DFT results

When SiO2N in I41/amd is calculated with r2SCAN, the ΔH_f is -2.26 eV atom⁻¹.

When monoclinic CrP₄ in C2/c is calculated with PBE, the ΔH_f is -0.32 eV atom⁻¹.

When hexagonal ScV₂B₆ in P6/mmm is calculated with PBE, the ΔH_f is -0.81 eV atom⁻¹.

When La2In3 in P4/mbm is calculated with r2SCAN, the ΔH_f is -0.65 eV atom⁻¹.

We ran r2SCAN on tetragonal ZrIr₂Cu in P4/mmm and found that its ΔH_f is -0.59 eV atom⁻¹.

When AlH3AsO3(OH)3 in R3 is calculated with r²SCAN+rVV10, the ΔH_f is -1.40 eV atom⁻¹.

We ran r2SCAN on hexagonal Ti₂CN in P6₃/mmc and found that its ΔH_f is -1.38 eV atom⁻¹.

When orthorhombic Ba(ClO₄)₂ in Fddd is calculated with r2SCAN, the ΔH_f is -0.74 eV atom⁻¹. As measured, Ba(ClO4)2 (phase not stated) has a formation enthalpy of -806.7 kJ/mol (298 K).